DFT results

## AgSbSe3 (space group Cmcm, orthorhombic)
BLYP results
near-Fermi-level density of states (DOS, window half-width ≈ 0.4 eV): 0.256 states/eV per atom

## Nb4CuAl intermetallic (space group I422, tetragonal)
r2SCAN-L results
near-Fermi-level density of states (DOS, window half-width ≈ 0.4 eV): 0.923 states/eV per atom

## scandium copper rhodium silicide Sc2Cu3RhSi4 (space group C222, orthorhombic)
LDA results
near-Fermi-level density of states (DOS, window half-width ≈ 0.4 eV): 0.443 states/eV per atom

## barium titanium sulfide Ba3Ti2S7 (space group I4/mmm, tetragonal), under 1 GPa pressure
optB88-vdW results
near-Fermi-level density of states (DOS, window half-width ≈ 0.4 eV): 0.240 states/eV per atom

## lanthanum palladium platinum silicide La4PdPtSi6 (space group C2, monoclinic)
HSEsol results
near-Fermi-level density of states (DOS, window half-width ≈ 0.4 eV): 0.349 states/eV per atom
enthalpy of mixing ΔH_mix from the Imm2 end members La2PdSi3 and La2PtSi3: -0.772 meV/atom

## Ni2In3Sn intermetallic (space group Fmm2, orthorhombic)
PBEsol results
near-Fermi-level density of states (DOS, window half-width ≈ 0.4 eV): 0.488 states/eV per atom
ω_max(Γ) of the simulation cell: 202.1 cm⁻¹

## Ni2PtAg3Bi6 intermetallic (space group R-3, rhombohedral), ε_biax = +1% in the (0001) plane
WC results
near-Fermi-level density of states (DOS, window half-width ≈ 0.4 eV): 0.421 states/eV per atom

## manganese cobalt bismuth antimonide Mn4Co4BiSb3 (space group P-43m, cubic)
TM results
near-Fermi-level density of states (DOS, window half-width ≈ 0.4 eV): 0.660 states/eV per atom
spin polarisation near the Fermi level: 59.45 %
largest atomic spin magnetic moment: 3.294 Bohr magnetons

## Y2RuNi intermetallic (space group P4/mmm, tetragonal)
PBEsol results
near-Fermi-level density of states (DOS, window half-width ≈ 0.4 eV): 0.468 states/eV per atom

## Sn2C9Si (space group P3m1, trigonal)
TASK results
near-Fermi-level density of states (DOS, window half-width ≈ 0.4 eV): 0.219 states/eV per atom

## In6As2Se3S (space group C2, monoclinic)
r2SCAN results
near-Fermi-level density of states (DOS, window half-width ≈ 0.4 eV): 0.268 states/eV per atom
G_VRH: 31.91 GPa
Hill Young's modulus EH: 82.12 GPa
ω_max(Γ) of the simulation cell: 181.9 cm⁻¹
isotropic Poisson ratio (VRH): 0.287
speed of sound (longitudinal, polycrystalline): 4.066 km s⁻¹

## Hf2Ti3VIn2C2 (space group Fmmm, orthorhombic)
HSE06 results
near-Fermi-level density of states (DOS, window half-width ≈ 0.4 eV): 0.493 states/eV per atom
ω_max(Γ) of the simulation cell: 665.1 cm⁻¹